Computed values

r2SCAN+rVV10 with HSE06 band edges gives P42/nmc ZrO2(101) on P-6m2 GaSe(0001) a valence offset (film less substrate) of -1.92 eV and a conduction offset (film less substrate) of 1.99 eV.